According to r²SCAN+rVV10, CsSmS₂ [R3̄m, no. 166] has a mean phonon frequency ⟨ω⟩ for Cs atoms of 64 cm-1, a mean phonon frequency ⟨ω⟩ for Sm atoms of 109 cm-1 and a mean phonon frequency ⟨ω⟩ for S atoms of 211 cm-1.
According to r2SCAN meta-GGA, Ge(PO4)F [Pnma] has a mean phonon frequency ⟨ω⟩ for Ge atoms of 293 cm-1, a mean phonon frequency ⟨ω⟩ for P atoms of 664 cm-1, a mean phonon frequency ⟨ω⟩ for O atoms of 548 cm-1 and a mean phonon frequency ⟨ω⟩ for F atoms of 339 cm-1.